DFT results

gaseous TiF(NH2)⁺, doublet, cation of: amidofluorotitanium; ωB97X-D3(BJ); Hirshfeld charge on the Ti atom: 1.15 e; Hirshfeld charge on the F atom: -0.19 e; Hirshfeld charge on the amido ligand: 0.04 e; Hirshfeld spin population on the Ti atom: 1.02; Hirshfeld spin population on the F atom: 0.00; Hirshfeld spin population on the amido ligand: -0.03
an antiparallel bilayer of GaSe-type AlS on H-MoTe2 in AbA BaaB stacking, sites lettered from the bottom, anions in capitals, strained to a common lattice; rev-vdW-DF2 with spin-orbit coupling (remark: not checked against measurements); valence band maximum relative to the vacuum above (at K): -4.964 eV; share of the valence band maximum on layer 1 from the bottom: 100 %; share of the valence band maximum on layer 2 from the bottom: 0.00 %; conduction band minimum relative to the vacuum above (at M): -4.320 eV; share of the conduction band minimum on layer 1 from the bottom: 4 %; share of the conduction band minimum on layer 2 from the bottom: 96 %
asymmetric Σ3 [1-10] tilt boundary of a (77-2)/(1 1 10) bicrystal of bcc Ta; DFT-r2SCAN; shortest Ta-Ta distance: 2.54 Å
TaN in P-6m2, O trapped at a vacancy of N, O next to 6 Ta and 8 N; DFT-r2SCAN (remark: not checked against measurements); binding energy of interstitial O to the vacancy (positive if they attract, without zero-point energy): 5.93 eV; binding energy of interstitial O to the vacancy (positive if they attract, with zero-point energy): 5.99 eV